crystal; space group; method; result; experiment
Cd4Li5Sb3Sn; P-42m, #111; DFT (r2SCAN); "density 5.31 g/cm³; energy above competing phases 21 meV/atom; cohesive energy 2.20 eV/atom"; -
scheelite-type yttrium chromate(V); -; LAK; density 4.71 g/cm³; -
Hf3Sn5S12; P-1; r2SCAN+rVV10; "density 5.67 g/cm³; energy above competing phases 105 meV/atom; cohesive energy 4.72 eV/atom"; -
Au2PdSe6Si2; Pbam, #55; r2SCAN+rVV10; "density 6.19 g/cm³; energy above competing phases 20 meV/atom; cohesive energy 3.79 eV/atom"; -
NaSbTeO6; P321; r2SCAN+rVV10; "density 5.65 g/cm³; energy above competing phases 15 meV/atom; cohesive energy 4.12 eV/atom"; -
Sn4PS2Cl; C2; r2SCAN+rVV10; "density 4.93 g/cm³; energy above competing phases 101 meV/atom; cohesive energy 3.51 eV/atom"; -
Hg2In3; I-43d, #220; DFT (r2SCAN); "density 8.92 g/cm³; energy above competing phases 62 meV/atom; cohesive energy 1.58 eV/atom; states at Fermi level 0.45 per eV per atom"; -
TlNO3-III; Pnma; DFT (r2SCAN); "density 5.85 g/cm³; energy above competing phases 5 meV/atom; cohesive energy 3.64 eV/atom"; density 5.55 g/cm³ (288 to 298 K)
Ag3S4Ta; Pnma, #62; r2SCAN+rVV10; "density 5.90 g/cm³; energy above competing phases 18 meV/atom; cohesive energy 4.28 eV/atom"; -
B6GeO18Sr3Ti2; P-1, #2; DFT (r2SCAN); "density 3.91 g/cm³; energy above competing phases 14 meV/atom; cohesive energy 6.46 eV/atom"; -
Li4MoO5; P-1, #2; DFT (r2SCAN); "density 3.85 g/cm³; energy above competing phases 11 meV/atom; cohesive energy 4.90 eV/atom"; -
AuGaTe4Zn2; I-42m, #121; r2SCAN+rVV10; "density 6.54 g/cm³; energy above competing phases 29 meV/atom; cohesive energy 2.88 eV/atom"; -
CoO6SrTi2; Pmn21, #31; r2SCAN+U; "density 5.10 g/cm³; energy above competing phases 63 meV/atom"; -
O5SiZn3; P21, #4; DFT (r2SCAN); "density 4.58 g/cm³; energy above competing phases 25 meV/atom; cohesive energy 4.69 eV/atom"; -
BCoLaN; P4/nmm, #129; DFT (r2SCAN); "density 7.24 g/cm³; energy above competing phases 21 meV/atom; cohesive energy 5.88 eV/atom; states at Fermi level 0.19 per eV per atom"; -
Ir6La4O19; I23, #197; DFT (r2SCAN); "density 8.98 g/cm³; energy above competing phases 19 meV/atom; cohesive energy 5.78 eV/atom; states at Fermi level 0.19 per eV per atom"; -
IrO6Sr3; P21/c, #14; DFT (r2SCAN); "density 6.23 g/cm³; energy above competing phases 14 meV/atom; cohesive energy 5.25 eV/atom"; -
potassium iron disulfide; P21/c, #14; DFT (r2SCAN); "density 2.60 g/cm³; cohesive energy 3.88 eV/atom"; KFeS2 (C2/c): density 2.56 g/cm³
Al7GeSc3Zn; Cmcm, #63; DFT (r2SCAN); "density 3.74 g/cm³; energy above competing phases 25 meV/atom; cohesive energy 4.01 eV/atom; states at Fermi level 0.33 per eV per atom"; -
As2BeSi; P-42c, #112; DFT (r2SCAN); "density 4.10 g/cm³; energy above competing phases -82 meV/atom; cohesive energy 3.84 eV/atom"; -
MgB2C2N2; P-3m1; DFT (r2SCAN); "density 3.48 g/cm³; cohesive energy 6.06 eV/atom"; -
Bi6CdTe4; P-3m1, #164; r2SCAN+rVV10; "density 8.29 g/cm³; energy above competing phases 32 meV/atom; cohesive energy 2.61 eV/atom; states at Fermi level 0.081 per eV per atom"; -
Ba2HgO6Ta; Fm-3m, #225; DFT (r2SCAN); "density 8.33 g/cm³; energy above competing phases 92 meV/atom; cohesive energy 5.41 eV/atom; states at Fermi level 0.30 per eV per atom"; -
AlGaIn2SiTe4; P1, #1; r2SCAN+rVV10; "density 5.09 g/cm³; energy above competing phases 35 meV/atom; cohesive energy 3.34 eV/atom"; -
V2AlC MAX phase; P63/mmc; DFT (r2SCAN); "density 4.95 g/cm³; energy above competing phases -43 meV/atom; cohesive energy 5.73 eV/atom; states at Fermi level 0.59 per eV per atom"; density 4.87 g/cm³ (theoretical density from lattice parameters)
Si2C5; Pna21; DFT (r2SCAN); "density 2.24 g/cm³; energy above competing phases 1237 meV/atom; cohesive energy 5.71 eV/atom"; -
Bi4O8TeW; P-42m, #111; DFT (r2SCAN); "density 8.72 g/cm³; energy above competing phases 106 meV/atom; cohesive energy 4.43 eV/atom"; -
BiOPt; P4/nmm, #129; DFT (r2SCAN); "density 12.78 g/cm³; energy above competing phases 257 meV/atom; cohesive energy 4.12 eV/atom; states at Fermi level 0.39 per eV per atom"; -
La3YCr4O16; P1; r2SCAN+U; "density 5.02 g/cm³; energy above competing phases 21 meV/atom"; -
Cs2NiTe2; Pbam, #55; r2SCAN+rVV10; "density 5.48 g/cm³; cohesive energy 3.15 eV/atom"; -
Ga4O10Sc3; R-3m, #166; DFT (r2SCAN); "density 4.85 g/cm³; energy above competing phases 93 meV/atom; cohesive energy 5.79 eV/atom; states at Fermi level 0.07 per eV per atom"; -
CaMg30TiO32; P4/mmm; r2SCAN+U; "density 3.63 g/cm³; energy above competing phases 32 meV/atom"; -